Simulation summary

[PBE0@PBE] (001)-oriented KSbS₂ surface in C2/c, 11.7 Å film: electron affinity = 2.71 eV
[HSE03] thallium(I) oxide in R-3m: computed direct band gap = 1.062 eV
[PBE+D3(BJ)] MoWTe₄ in Pmn2₁, ultrathin sheet, 3 layers: work function Φ = 4.40 eV
[DFT-HSE06] CdMg₃F₈ in P2/m, neutral missing Mg atom (site 2 of 2), 24-atom cell: computed widest gap in the density of states around EF = 5.313 eV, computed energy gap between occupied and unoccupied states = 0.635 eV, net spin magnetisation per cell = 2 Bohr magnetons, maximum spin magnetic moment on a single atom = 0.539 Bohr magnetons
[DFT-r2SCAN] (100)-oriented Ga₂PAs surface in Pmn2₁, 3.9 Å film: VBM depth below vacuum = 5.67 eV
[DFT-PBE] CoNiSi4 in C2/m, (100) surface, 12.4 Å film: density of states within about 0.2 eV of the Fermi energy = 0.268 states/eV per atom
[DFT-PBE] TiNbO4 in I-4m2, (100) surface, 7.9 Å film: average nearest-neighbour interatomic distance = 1.892 Å, separation of the film's two opposite outermost atomic planes = 6.252 Å, shortest interatomic distance d_min = 1.807 Å
[DFT-r2SCAN] AgCoAl in I4mm: cell volume per atom = 13.6 Å3/atom
[DFT-PBEsol] (100)-oriented PdPtGeSi surface in Pmn2₁, 7.2 Å film: density of states within about 0.2 eV of the Fermi energy = 0.393 states/eV per atom
[DFT-PBE] WNbS₂Se₂ in P-6m2, neutral Li interstitial, 24-atom cell, from the pure elements (remark: doubtful: it includes the strain energy of another functional's geometry): formation enthalpy = -1.34 eV
[DFT-PBEsol] (001)-oriented Pd₃Ir₂ surface in Immm, 13.6 Å film: computed band gap = 0.00 eV
[DFT-PBEsol] (11-20)-oriented Sn₂GeSi surface in P3m1, 8.6 Å film, hydrogen-capped: electron affinity = 3.51 eV
[DFT-PBEsol] Ge6Si in P1, Al substituting for Ge (site 1 of 12), 1 in 24: computed energy gap between occupied and unoccupied states = 0.000 eV
[DFT-PBE] (010)-oriented GaIn₄Sb₅ surface in Cm, 7.0 Å film: average nearest-neighbour interatomic distance = 2.800 Å, separation of the film's two opposite outermost atomic planes = 5.269 Å, shortest interatomic distance d_min = 2.674 Å
[MEAM (force field)] hcp Fe in P63/mmc, (0001) surface, 3.8 Å film: specific surface energy = 2.10 J m⁻²; vs observed: Fe (Im-3m): mean surface energy = 1.95 J/m² (in ultra high vacuum or helium)
[HSE03] GeSb₂Se₂Te₂ in R3m (remark: doubtful: the step to a band edge, which was taken from another method's bands, may not hold here): computed direct band gap = 0.591 eV
[DFT-r2SCAN] rutile manganese(II) fluoride in P4₂/mnm, Fe-on-Mn substitution, 1 in 8: a-axis lattice constant = 4.843 Å, cell parameter along the c axis = 3.294 Å, mean distance between the dopant and its 6 nearest neighbours = 2.083 Å, atomic volume change ΔΩ/Ω0 = -0.986 %
[HSE06@PBE] HfSn3Se8 in P-3m1, sheet, 1 layer: electron affinity = 5.57 eV
[DFT-PBEsol] (010)-oriented hafnium titanate surface in P2₁2₁2, 5.1 Å film: electron affinity = 3.78 eV
[DFT-PBEsol] (110)-oriented PtMnSb surface in F-43m, 10.9 Å film: specific surface energy = 1.24 J m⁻²
[DFT-r2SCAN] half-Heusler titanium cobalt antimonide, neutral F interstitial, 24-atom cell, from the pure elements: formation enthalpy = 0.62 eV
[DFT-r2SCAN] (010)-oriented SnGeO₄ surface in Cmmm, 6.6 Å film: electron affinity = 6.21 eV
[DFT-PBEsol] (010)-oriented AlGa₂As₂Sb surface in Imm2, 4.1 Å film: specific surface energy = 0.54 J m⁻²
[DFT-PBEsol] (110)-oriented CsCl-type MnNi surface, 12.2 Å film: specific surface energy = 2.04 J m⁻²